DFT-PBEsol gives Ag₂In₂MgSr (P3̄m1, #164) a phonon-limited resistivity at 300 K of 16.9 μΩ cm.
DFT-r2SCAN predicts that Cu₂LaNi (R3m, #160) has a phonon-limited resistivity at 300 K of 26.1 μΩ cm.
DFT-PBEsol predicts that MgZrPdAl (F-43m) (on the lattice of MgZrPdZn) has a phonon-limited resistivity at 300 K of 51.2 μΩ cm.
DFT-PBEsol predicts that ScTiAuGa (P4mm) has a phonon-limited resistivity at 300 K of 35.9 μΩ cm.
DFT-PBEsol gives Ge₂PdSrZn (I4̄m2, #119) (fixed SrMgPdGe₂ cell) a phonon-limited resistivity at 300 K of 25.5 μΩ cm.
DFT-r2SCAN predicts that Rh₃W (Pm3̄m, #221) has a phonon-limited resistivity at 300 K of 17.7 μΩ cm.
DFT-PBEsol predicts that ScLaSi2 (Amm2) has a phonon-limited resistivity at 300 K of 49.4 μΩ cm.
DFT-r2SCAN predicts that TaSb2 (I4/mmm) (on the lattice of HfSb2) has a phonon-limited resistivity at 300 K of 42.2 μΩ cm.
DFT-PBEsol predicts that CV₂Zr (Cmcm, #63) (fixed NbV₂C cell) has a phonon-limited resistivity at 300 K of 27.5 μΩ cm.
DFT-PBEsol predicts that Ag₃Al₅ (Pmm2, #25) has a phonon-limited resistivity at 300 K of 8.0 μΩ cm.
DFT-r2SCAN gives AlO₆Sr₂Ti (Fm3̄m, #225) a phonon-limited resistivity at 300 K of 30.5 μΩ cm.
DFT-r2SCAN gives TaRuAl (Cmcm) a phonon-limited resistivity at 300 K of 38.2 μΩ cm.
DFT-PBEsol predicts that CuNbPt (P6̄m2, #187) has a phonon-limited resistivity at 300 K of 21.7 μΩ cm.
DFT-PBEsol gives PdPtRhSc (Pmmm, #47) a phonon-limited resistivity at 300 K of 15.6 μΩ cm.
DFT-PBEsol gives ordered ScTe₀.₅S₀.₅ (R3̄m, #166) a phonon-limited resistivity at 300 K of 55.6 μΩ cm.
DFT-PBEsol gives Ag₃CaSr₂ (P4/mmm, #123) a phonon-limited resistivity at 300 K of 17.8 μΩ cm.
DFT-r2SCAN gives TiNbP2 (R3m) (on the lattice of ScNbP2) a phonon-limited resistivity at 300 K of 57.3 μΩ cm.
DFT-r2SCAN predicts that TaCo2P2 (P-3m1) (on the lattice of ZrCo2P2) has a phonon-limited resistivity at 300 K of 30.1 μΩ cm.
DFT-PBEsol predicts that IrN₂PtSr₂ (Pmmm, #47) has a phonon-limited resistivity at 300 K of 4.1 μΩ cm.
DFT-r2SCAN predicts that AlCu₂InNi₂Ti₂ (P4̄m2, #115) (fixed Ti₂Pt₂Cu₂InAl cell) has a phonon-limited resistivity at 300 K of 53.5 μΩ cm.
DFT-PBEsol gives AgGaPd₂Sr (I4̄m2, #119) a phonon-limited resistivity at 300 K of 26.5 μΩ cm.
DFT-PBEsol gives Si₂VW (P4mm, #99) a phonon-limited resistivity at 300 K of 25.0 μΩ cm.
DFT-r2SCAN gives ZrPtNiGa (P-6m2) a phonon-limited resistivity at 300 K of 28.6 μΩ cm.
DFT-PBEsol predicts that PtY₃Zn₂ (P3̄m1, #164) has a phonon-limited resistivity at 300 K of 46.3 μΩ cm.
DFT-PBEsol gives Al₂InLaSi (I4mm, #107) a phonon-limited resistivity at 300 K of 32.9 μΩ cm.
DFT-r2SCAN predicts that ordered Al₀.₅In₀.₅Sc (Pmmm, #47) (remark: doubtful) has a phonon-limited resistivity at 300 K of 26.4 μΩ cm.
DFT-r2SCAN predicts that PtRh₃ (I4/mmm, #139) has a phonon-limited resistivity at 300 K of 6.3 μΩ cm.
DFT-PBEsol predicts that Rh₃Ru (I4/mmm, #139) has a phonon-limited resistivity at 300 K of 7.2 μΩ cm.
DFT-PBEsol gives GeSi₇TaW₃ (P4mm, #99) a phonon-limited resistivity at 300 K of 19.0 μΩ cm.
DFT-r2SCAN predicts that HfTi3C2As2 (P3m1) has a phonon-limited resistivity at 300 K of 50.7 μΩ cm.
DFT-r2SCAN gives AuPtSn₄ (P4/mmm, #123) a phonon-limited resistivity at 300 K of 21.9 μΩ cm.
DFT-PBEsol predicts that ZrNb2W (P4/mmm) has a phonon-limited resistivity at 300 K of 27.0 μΩ cm.